Calculated properties

AgAuS4 (silver gold sulfide) in P2/c, (110) facet, top layer S, then S, from the bulk band edges / hybrid DFT (HSE06) / electron affinity (EA) 4.87 eV
InGeTe2 in R-3m / r2SCAN+rVV10 / E_f -0.19 eV/atom
GePdS2Se in C2/m, S vacancy (VS), site multiplicity 4, Wyckoff letter i, coordinates 0.13, 0, 0.96 / hybrid DFT (HSE06) / (0/2+) CTL above the VBM 0.46 eV / (0/2+) CTL below the CBM 1.58 eV / (1-/0) CTL above the VBM 1.39 eV / (1-/0) CTL below the CBM 0.65 eV / (2-/1-) CTL above the VBM 1.79 eV / (2-/1-) CTL below the CBM 0.25 eV
elpasolite BiF6KRb2 (110), top layer 2 F, then Rb2KBiF2, from the bulk band edges / DFT (r2SCAN) / electron affinity (EA) 0.66 eV
SrIn2Se4 (strontium indium selenide) in Fddd, In vacancy (VIn), Wyckoff position 32h (0.09, 0.0, 0.95), at the chemical potential limit most favourable to the defect / r2SCAN+rVV10 with HSE06 band edges (remark: further charges may be stable) / defect formation energy at mid-gap 2.06 eV
PtP2S6 in C2, Br on S's site, site 4c at 0.24 -0.0 0.76, in the growth that favours it most / r2SCAN+rVV10 with HSE06 band edges / formation energy E_f of the defect with charge +1 for a Fermi level at the top of the valence band 0.68 eV / formation energy E_f of the defect with charge 0 for a Fermi level at the top of the valence band 1.64 eV / formation energy E_f of the defect with charge -1 for a Fermi level at the top of the valence band 3.41 eV
Ca3Al2Si3O12 in Ia-3d, B on Si's site / r2SCAN with HSE06 band edges (remark: further charges may be stable) / PL FWHM (300 K, electron capture, initial charge 0) 0.85 eV
Sc2WO6 (scandium tungsten oxide) in P4_2/mnm, (001) facet, top layer Sc, then 2 O / DFT (r2SCAN) / γ_surf 1.48 J m⁻²
BaNdGaO4 (barium neodymium gallium oxide) in P2_12_12_1, N replacing O (NO), under growth conditions most conducive to the defect, on the 4a site at (0.16, 0.75, 0.47) / r2SCAN with HSE06 band edges / defect formation energy at mid-gap 1.79 eV
intermetallic Li3Ga2 (01-12) in R-3m, top layer Li, then Ga / DFT (r2SCAN) / electron work function 3.21 eV
ordered In0.25Al0.75N in Cm, Si replacing Al (SiAl), Wyckoff site 2a, x = 0.5, y = 0, z = 0.5 / r2SCAN with HSE06 band edges / (0/1+) CTL above the VBM 3.46 eV / (0/1+) CTL below the CBM 0.04 eV
BeSe0.892Te0.108 in F-43m, random solid solution / hybrid DFT (HSE06) / computed Eg (with SOC) 3.09 eV / computed bowing parameter b of the energy gap 1.50 eV / optical bowing coefficient including spin–orbit interaction 1.62 eV
HfTi5C5 (hafnium titanium carbide) in C2/m, (20-1) facet, top layer Ti3C2, then Ti / DFT (r2SCAN) / electron work function 3.89 eV
Ga2S4Te in I4/m, H interstitial (H_i) / r2SCAN+rVV10 with HSE06 band edges (remark: further charges may be stable) / ZPL for capture of a valence-band hole (initial charge state -1) 1.50 eV / lattice reorganization energy λ (h⁺ capture, initial q = -1) 0.86 eV / photoluminescence peak energy for radiative recombination of a valence-band hole with the defect in charge state -1 0.64 eV / full width at half maximum of the emission band at 300 K for hole capture at charge -1 0.59 eV
Y2O3 in Ia-3, Cl migration by the vacancy mechanism, bixbyite, on O's site, paired with a vacancy of O, charge +1 / DFT (r2SCAN) (remark: At the highest saddle the closed shell isn't the lowest electronic state; If the spin changes on the way, to 2 unpaired electrons, the barrier in r2SCAN could be as low as 2.29 eV) / migration barrier for 3D diffusion 2.45 eV / highest transition-state energy among solute hops 2.15 eV
TiO(SO4) in C2/c, (001) surface, ending in O over Ti, from the bulk band edges / DFT (r2SCAN) / electron affinity (EA) 6.27 eV
La2Cu2Al in C2/c, neutral Cu vacancy, Cu-rich / DFT (r2SCAN) / unrelaxed E_form 0.76 eV / Δμ_tot 0.0 Bohr magnetons
Y2Mo0.5Ti1.5O7 in Fd-3m, random alloy / r2SCAN+U / heat of mixing 4.3 meV atom⁻¹ / regular-solution coefficient of the mixing energy 0.125 eV per shared site / total spin moment per atom 0.09 μB per atom / calculated density 5.20 g/cm^3 / relative volume deviation from Vegard's law 0.1 %
cobalt antimony sulfide (001) in Pbca, top layer S, then Co, from the bulk band edges / DFT (r2SCAN) / E_vac − E_VBM 5.35 eV
Ca2Pt3O8 in R-3m, (20-25) surface, ending in Ca over O, from the bulk band edges / hybrid DFT (HSE06) / E_vac − E_VBM 5.55 eV
ordered In0.875Al0.125As (110) in F-43m, top layer In3AlAs4, then As, from the bulk band edges / hybrid DFT (HSE06) / electron affinity (EA) 4.60 eV
Ca2ZnO3 (calcium zinc oxide) in Cmc2_1, native Zn interstitial (Zn_i), growth conditions most conducive to defect formation / r2SCAN with HSE06 band edges (remark: further charges may be stable) / defect formation energy at mid-gap 1.53 eV
bodieite (Bi2O10STe2), (100) facet, top layer O, then O and Bi / DFT (r2SCAN) / γ_surf 0.49 J m⁻²
Na14Mn2O9 (sodium manganese oxide) in P-3, (0001) facet, top layer 3 Na, then 3 O / r2SCAN+U / γ_surf 0.48 J m⁻²
quadruple perovskite Cu3Fe4O12Sr (100), top layer 4 O, then 4 Fe and, on the other side, top layer SrCu3O4, then 4 O / DFT (r2SCAN) / γ_avg 1.21 J m⁻² / directionally averaged mean tensile surface stress f 0.9 N/m
O8SiSn6 in F-43m, neutral Si vacancy (VSi), Si-rich / DFT (r2SCAN) (remark: Another defect let the crystal relax to a form that is 7 meV per atom lower, so the crystal is unstable at 0 K, and these numbers are for the undistorted form) / formation energy E_f 9.45 eV
rhombohedral samarium oxyfluoride, N replacing O (NO), growth conditions most conducive to defect formation / r2SCAN with HSE06 band edges (remark: further charges may be stable) / formation energy E_f of the defect with charge +3 for a Fermi level at the top of the valence band -3.04 eV / formation energy E_f of the defect with charge +2 for a Fermi level at the top of the valence band -1.72 eV / formation energy E_f of the defect with charge +1 for a Fermi level at the top of the valence band 0.56 eV / formation energy E_f of the defect with charge 0 for a Fermi level at the top of the valence band 2.09 eV / formation energy E_f of the defect with charge -1 for a Fermi level at the top of the valence band 4.41 eV
La2Ti3VO10 in I-4m2, (103) surface, ending in O over Ti2O2 and, on the other side, ending in LaO over TiO2 / DFT (r2SCAN) / γ_avg 1.19 J m⁻² / directionally averaged mean tensile surface stress f 1.7 N/m
La3IrO7 (lanthanum iridium oxide) in Cmcm, (101) facet, top layer half a plane of O, then O and O / DFT (r2SCAN) / electron work function 4.49 eV
cubic antiperovskite Ca3GeO (100) in Pm-3m, top layer half a plane of Ca2O, then CaGe, from the bulk band edges / hybrid DFT (HSE06) (remark: The ionisation energy lies outside the usual range, so it may be wrong) / E_vac − E_VBM 1.54 eV
ordered Mg0.4Hg0.2Zn0.4Se in I-4m2, neutral Zn vacancy (VZn), Zn-rich / r2SCAN+rVV10 / unrelaxed E_form 3.89 eV / Δμ_tot 0.0 Bohr magnetons
NaTcCl4 (sodium technetium chloride) in P-1 / r2SCAN+rVV10 / layer exfoliation energy 13.4 meV/Å^2 / energy cost per atom of exfoliating a layer 53 meV atom⁻¹ / monolayer ionization potential 7.56 eV / single-layer electron affinity 5.72 eV